Q: What does HSE give for ScHfAu₄ in P4/mmm?
A: The density of states within about 0.2 eV of the Fermi energy is 0.174 states/eV per atom.

Q: What does DFT-LDA give for the (11-20) surface of NbAuAl in P-6m2 (13.1 Å film)?
A: The density of states within about 0.2 eV of the Fermi energy is 0.647 states/eV per atom.